rev-vdW-DF2 with HSE06 band edges gives gallium-site cobalt (Co_Ga) in cubic Al3 Ga1 P4 in P-43m, #215 (chemically ordered alloy, elemental reservoirs (Δμ_i = 0 for all species)) (remark: not checked against measurements) a formation energy with Fermi level in mid gap of 1.88 eV and a most stable charge with Fermi level in mid gap of -1 e.
r²SCAN+rVV10//rev-vdW-DF2 gives the reaction ZrCp2Cl2(g) + 2 SiH3CH3(g) → ZrSi2(s) + 2 CpH(g) + 2 CH4(g) + 2 HCl(g) (remark: this method missed its lab check, putting depositions too far uphill) an electronic reaction energy of 2.97 eV, a reaction free energy with each gas at 1 bar (200 °C) of 1.24 eV, a reaction free energy with each gas at 1 bar (300 °C) of 0.86 eV and a reaction free energy with each gas at 1 bar (400 °C) of 0.49 eV.